Crystal & Space group & Functional & ν of the strongest IR band [cm-1] & Band strength A of the most intense IR absorption [km/mol] & ΣI_IR [km/mol] & Frequency of the highest polar LO mode [cm-1] \\
\hline
BaSF$_6$ & C2 & r²SCAN & 514 & 620 & 3262 & 804 \\
RhSiTe$_3$ & R$\bar{3}$ & r²SCAN+rVV10 and r²SCAN & 362 & 111 & 161 & 364 \\